Simulation summary

r2SCAN+rVV10 predicts that a tetragonal P4mm PbZr0.5Ti0.5O3(001) ferroelectric capacitor with Al(001) electrodes under short-circuit boundary conditions (16 cation planes thick, ending in (Zr,Ti)O2 below and PbO above, ordered alloy, fcc Al strained to fit the film, abrupt single-domain model, polarized toward the top interface, at the interface that the polarization points toward) (remark: not checked against measurements; an electrode reconstructed) has an areal number density of film O to electrode Al contacts of 3.1 per nm², a minimum O(film)–Al(electrode) interatomic distance d_min of 1.78 Å, a ⟨d⟩ of O(film)–Al(electrode) contacts of 1.78 Å, an areal number density of film Pb to electrode Al contacts of 25.2 per nm², a minimum Pb(film)–Al(electrode) interatomic distance d_min of 3.01 Å and a ⟨d⟩ of Pb(film)–Al(electrode) contacts of 3.06 Å.
r2SCAN+rVV10 predicts that a shorted capacitor of tetragonal (P4mm) PbTiO3 (001) on SrO-ended SrRuO3(001) and under Al(001) (17 cation planes thick, ending in TiO2, cubic perovskite SrRuO3 and fcc Al strained to fit the film, abrupt single-domain model, polarized away from the top interface, reached by spontaneous reversal from the opposite polarity, at the interface that the polarization points away from) (remark: not checked against measurements; an electrode reconstructed; the film reconstructed here) has an areal number density of film O to electrode Al contacts of 13.3 per nm², a minimum O(film)–Al(electrode) interatomic distance d_min of 1.84 Å, a ⟨d⟩ of O(film)–Al(electrode) contacts of 1.84 Å, an areal number density of film Ti to electrode Al contacts of 26.6 per nm², a minimum Ti(film)–Al(electrode) interatomic distance d_min of 3.00 Å and a ⟨d⟩ of Ti(film)–Al(electrode) contacts of 3.00 Å.